Computed values

Within DD-RSH-CAM, K<sub>Al</sub> in Al<sub>4</sub>AsSb<sub>3</sub> (P-43m) (an ordered alloy) is found to have a K–As nearest-neighbour bond length for charge +1 of 3.06 angstrom, a magnitude of the K displacement from its lattice site for defect charge +1 of 1.19 angstrom, a K–As nearest-neighbour bond length for charge 0 of 2.97 angstrom, a magnitude of the K displacement from its lattice site for defect charge 0 of 0.99 angstrom, a K–As nearest-neighbour bond length for charge -1 of 2.94 angstrom and a magnitude of the K displacement from its lattice site for defect charge -1 of 1.03 angstrom.